Li$_2$Zr$_2$N$_3$ (R-3m, No. 166) was studied in r2SCAN, where its phonon-limited resistivity at 300 K along the best direction equals 115.04 μΩ cm, its ratio of the highest to the lowest resistivity by direction equals 18.14, its phonon-limited resistivity at 77 K by Ziman's formula in r2SCAN equals 30.84 μΩ cm, its rise of the phonon-limited resistivity with temperature at 300 K in r2SCAN equals 0.366 % per K, its Drude lifetime of the electrons at 300 K in r2SCAN equals 1.9 fs and its plasma energy in r2SCAN equals 3.93 eV.
Within r2SCAN, YCu2Zn (P63/mmc) is found to have a phonon-limited resistivity at 300 K along the best direction of 19.79 μΩ cm, a ratio of the highest to the lowest resistivity by direction of 2.11, a phonon-limited resistivity at 77 K by Ziman's formula in r2SCAN of 4.47 μΩ cm, a rise of the phonon-limited resistivity with temperature at 300 K in r2SCAN of 0.351 % per K, a Drude lifetime of the electrons at 300 K in r2SCAN of 6.6 fs and a plasma energy in r2SCAN of 5.58 eV.
Within PBEsol, FeNi2Zn (P4/mmm) is found to have a phonon-limited resistivity at 300 K along the best direction of 4.12 μΩ cm, a mean spin polarisation of a current that phonons alone scatter of 75 %, a size of the mean spin polarisation of a current that phonons alone scatter of 75 % and a largest spin polarisation along any direction of a current that phonons alone scatter of 82 %.
L10 FePd was studied in PBEsol, where its phonon-limited resistivity at 300 K along the best direction equals 2.28 μΩ cm, its mean spin polarisation of a current that phonons alone scatter equals 88 %, its size of the mean spin polarisation of a current that phonons alone scatter equals 88 % and its largest spin polarisation along any direction of a current that phonons alone scatter equals 90 %.
Within PBEsol, ZrSiSe (P4/nmm, No. 129) is found to have a phonon-limited resistivity at 300 K along the best direction of 16.24 μΩ cm, a ratio of the highest to the lowest resistivity by direction of 3.11, a phonon-limited resistivity at 77 K by Ziman's formula of 2.15 μΩ cm, a rise of the phonon-limited resistivity with temperature at 300 K of 0.399 % per K, a Drude lifetime of the electrons at 300 K of 39.6 fs and a plasma energy in PBEsol of 2.43 eV.
Within PBEsol, KMn$_2$As$_2$ (I4/mmm, No. 139) is found to have a phonon-limited resistivity at 300 K along the best direction of 61.35 μΩ cm, a size of the mean spin polarisation of a current that phonons alone scatter of 0.00 % and a largest spin polarisation along any direction of a current that phonons alone scatter of 0.00 %.
Within PBEsol, CoNiPt (Cmcm, No. 63) is found to have a phonon-limited resistivity at 300 K along the best direction of 3.01 μΩ cm, a mean spin polarisation of a current that phonons alone scatter of 82 %, a size of the mean spin polarisation of a current that phonons alone scatter of 82 % and a largest spin polarisation along any direction of a current that phonons alone scatter of 88 %.
Within PBEsol, MgIr$_2$Sn$_2$ (Pmmn, No. 59) is found to have a phonon-limited resistivity at 300 K along the best direction of 18.40 μΩ cm, a ratio of the highest to the lowest resistivity by direction of 2.59, a phonon-limited resistivity at 77 K by Ziman's formula of 4.70 μΩ cm, a rise of the phonon-limited resistivity with temperature at 300 K of 0.350 % per K, a Drude lifetime of the electrons at 300 K of 11.6 fs and a plasma energy in PBEsol of 4.17 eV.
Ca$_2$ZrN$_2$ (P-3m1, No. 164) (spin-orbit: if heavy) was studied in r2SCAN, where its phonon-limited resistivity at 300 K along the best direction equals 10.75 μΩ cm, its ratio of the highest to the lowest resistivity by direction equals 17.02, its phonon-limited resistivity at 77 K by Ziman's formula in r2SCAN, with any correction for spin-orbit coupling equals 1.15 μΩ cm, its rise of the phonon-limited resistivity with temperature at 300 K in r2SCAN, with any correction for spin-orbit coupling equals 0.448 % per K, its Drude lifetime of the electrons at 300 K in r2SCAN, with any correction for spin-orbit coupling equals 24.3 fs and its plasma energy in r2SCAN, with any correction for spin-orbit coupling equals 3.59 eV.
Within PBEsol, Sc$_3$SiSe$_2$ (Immm, No. 71) is found to have a phonon-limited resistivity at 300 K along the best direction of 16.39 μΩ cm, a ratio of the highest to the lowest resistivity by direction of 1.26, a phonon-limited resistivity at 77 K by Ziman's formula of 2.15 μΩ cm, a rise of the phonon-limited resistivity with temperature at 300 K of 0.386 % per K, a Drude lifetime of the electrons at 300 K of 16.1 fs and a plasma energy in PBEsol of 4.01 eV.
Within PBEsol, ScHfB$_4$ (C2/m, No. 12) is found to have a phonon-limited resistivity at 300 K along the best direction of 7.39 μΩ cm, a ratio of the highest to the lowest resistivity by direction of 1.48, a phonon-limited resistivity at 77 K by Ziman's formula of 0.40 μΩ cm, a rise of the phonon-limited resistivity with temperature at 300 K of 0.540 % per K, a Drude lifetime of the electrons at 300 K of 24.9 fs and a plasma energy in PBEsol of 4.83 eV.
Within r2SCAN, TbNiAl4Ge2 (R-3m) is found to have a phonon-limited resistivity at 300 K along the best direction of 12.93 μΩ cm, a ratio of the highest to the lowest resistivity by direction of 1.93, a phonon-limited resistivity at 77 K by Ziman's formula in r2SCAN of 1.54 μΩ cm, a rise of the phonon-limited resistivity with temperature at 300 K in r2SCAN of 0.401 % per K, a Drude lifetime of the electrons at 300 K in r2SCAN of 26.1 fs and a plasma energy in r2SCAN of 3.49 eV.
Within PBEsol, HfMnFe$_4$ (F-43m, No. 216) is found to have a phonon-limited resistivity at 300 K along the best direction of 19.15 μΩ cm, a mean spin polarisation of a current that phonons alone scatter of -13 %, a size of the mean spin polarisation of a current that phonons alone scatter of 13 % and a largest spin polarisation along any direction of a current that phonons alone scatter of 13 %.
MnAg$_3$ (P4/nmm, No. 129) was studied in PBEsol, where its phonon-limited resistivity at 300 K along the best direction equals 9.71 μΩ cm, its size of the mean spin polarisation of a current that phonons alone scatter equals 0.00 % and its largest spin polarisation along any direction of a current that phonons alone scatter equals 0.00 %.
Within PBEsol, GdFeNi (Imma, No. 74) is found to have a phonon-limited resistivity at 300 K along the best direction of 41.17 μΩ cm, a mean spin polarisation of a current that phonons alone scatter of -62 %, a size of the mean spin polarisation of a current that phonons alone scatter of 62 % and a largest spin polarisation along any direction of a current that phonons alone scatter of 67 %.
Within PBEsol, B2 CuBe is found to have a phonon-limited resistivity at 300 K along the best direction of 4.04 μΩ cm, a ratio of the highest to the lowest resistivity by direction of 1.00, a phonon-limited resistivity at 77 K by Ziman's formula of 0.42 μΩ cm, a rise of the phonon-limited resistivity with temperature at 300 K of 0.423 % per K, a Drude lifetime of the electrons at 300 K of 13.4 fs and a plasma energy in PBEsol of 9.51 eV.